ThIr2P2 (P3121)
functional: r²SCAN
magnetic moment per atom: 0.00 μ_B/atom

BaZnSbAs (P4/nmm)
functional: PBE
magnetic moment per atom: 0.00 μ_B/atom

nickel(II) chromate (Cmcm)
functional: r2SCAN+rVV10
magnetic moment per atom: 0.00 μ_B/atom

NiCo2SbO6 (R3)
functional: r²SCAN
magnetic moment per atom: 0.10 μ_B/atom

Ga2Al4O9 (P-3c1)
functional: r²SCAN
magnetic moment per atom: 0.00 μ_B/atom

Y2HfPt3 (Immm)
functional: r²SCAN
magnetic moment per atom: 0.00 μ_B/atom

dolomite-type BaTi(BO3)2 (R-3)
functional: PBE
magnetic moment per atom: 0.00 μ_B/atom

Tl2AuCrF6 (Fm-3m)
functional: r2SCAN+U
magnetic moment per atom: 0.00 μ_B/atom

Nb6O13 (C2/m)
functional: r²SCAN
magnetic moment per atom: 0.00 μ_B/atom

Sc2Co4BeSi (R-3m)
functional: PBE
magnetic moment per atom: 0.00 μ_B/atom

Li2Ba2OTe2 (I4/mmm)
functional: r2SCAN+rVV10
magnetic moment per atom: 0.00 μ_B/atom

Mn4Co8InGe3 (Pm-3m)
functional: r²SCAN
magnetic moment per atom: 1.22 μ_B/atom

AgZr2Se4 (P-3m1)
functional: r2SCAN+D4
magnetic moment per atom: 0.00 μ_B/atom

Tl2PbCdSe4 (C2)
functional: r2SCAN+rVV10
magnetic moment per atom: 0.00 μ_B/atom

thoreaulite (SnTa2O6)
functional: r²SCAN
magnetic moment per atom: 0.00 μ_B/atom

La3PbN (Pm-3m)
functional: PBE
magnetic moment per atom: 0.00 μ_B/atom